Crystal; Space group; Case; Method; Remark; Result
ZnInGaO4; R3m; Na on Zn's site, ordered model, charge -1, no free-carrier scattering, 1e20 defects/cm³, averaged over directions; r²SCAN + T-matrix and Boltzmann transport; "this method missed its lab check on dopants that give free carriers; the defect's scattering is probably a little low; the change in the bonds probably reaches beyond the atoms calculated; the real, disordered material conducts heat much less well"; "κ_lat(200 K) 38.3 W/(m K); κ_lat(400 K) 16.2 W/(m K); κ_lat(600 K) 10.4 W/(m K)"
the aqueous cleavage of the Ge-Ge bond of GeF3-GeH3 (a cluster model of germanium) by water; -; 3 further explicit waters, in pure water, associative path; r²SCAN-D4/SMD//B3LYP-D4; "this method missed its lab check; the change with temperature is unreliable; ωB97M-V's barriers for Ge and SiGe are far above those from measured etch rates"; "log10 of the pseudo-first-order Eyring rate constant per bond in s⁻¹ at 80 °C in pure water -13.1; log10 of the pseudo-first-order Eyring rate constant per bond in s⁻¹ at 160 °C in pure water -10.1"
Pd single atom on a free-standing 1H-WSe2 monolayer with a single O-for-Se substitution in the top Se layer; -; at the site where it settles coming from above; r²SCAN+rVV10; -; "Bader charge of Pd 0.10 e; Pd magnetic moment (Hirshfeld) 0.00 μ_B; net spin magnetization 0 μ_B; d_min(Pd–Se) 2.40 angstrom; d_min(Pd–W) 2.82 angstrom"
Si(100)-(2×1), with one H on each dimer atom; -; reaction Si-H* + TaCl5 → Si-TaCl4* + HCl (ligand exchange on a hydrogen-ended surface), 1.18 nm² cell; HSE06-D3(BJ)//r²SCAN+rVV10 with a ωB97M-V cluster correction; not checked against measurements; "binding energy of the reactant to the surface (negative if bound) -0.94 eV; reaction energy from separated reactants to separated products 0.26 eV; pre-desorption reaction energy E_rxn (vs. separated reactants) 0.13 eV; desorption energy of the gaseous byproduct 0.12 eV"